Simulation summary

a single Ru adatom on the Cu_0.75Cr_0.25 top layer of Cu(100) was studied in transition-state theory on PBEsol (remark: not checked against measurements; a lower route may have been missed; a lower site may have been missed; functionals disagree on its spin; the added element's arrangement is assumed), where its rate per path of hopping in the easiest direction (25 °C) equals 3.9e-11 s⁻¹, its rate per path of hopping in the easiest direction (100 °C) equals 1.7e-06 s⁻¹, its rate per path of hopping in the easiest direction (250 °C) equals 0.32 s⁻¹ and its rate per path of hopping in the easiest direction (400 °C) equals 270 s⁻¹. Within transition-state theory on r2SCAN+rVV10, a single Ru atom adsorbed on a pseudomorphic Pt single layer on Ru(0001) (remark: not checked against measurements; the added element's arrangement is assumed; only a scale, as the barrier is under 3 kT) is found to have a rate per path of hopping in the easiest direction (250 °C) of 1.3e+11 s⁻¹ and a rate per path of hopping in the easiest direction (400 °C) of 2.3e+11 s⁻¹. Within transition-state theory on PBEsol with r2SCAN+rVV10's prefactor, a single Ru adatom on the Mo_0.75Ag_0.25 top layer of Mo(110) (remark: not checked against measurements; the adatom is metastable, as it's lower once it enters or rearranges the surface; the added element's arrangement is assumed) is found to have a rate per path of hopping in the easiest direction (25 °C) of 3e-18 s⁻¹, a rate per path of hopping in the easiest direction (100 °C) of 3.3e-12 s⁻¹, a rate per path of hopping in the easiest direction (250 °C) of 2.5e-05 s⁻¹ and a rate per path of hopping in the easiest direction (400 °C) of 0.17 s⁻¹. a single Cu adatom on the W_0.75In_0.25 top layer of W(110) was studied in transition-state theory on PBEsol with r2SCAN+rVV10's prefactor (remark: not checked against measurements; the added element's arrangement is assumed), where its rate per path of hopping in the easiest direction (25 °C) equals 0.030 s⁻¹, its rate per path of hopping in the easiest direction (100 °C) equals 20 s⁻¹, its rate per path of hopping in the easiest direction (250 °C) equals 34000 s⁻¹ and its rate per path of hopping in the easiest direction (400 °C) equals 2.1e+06 s⁻¹.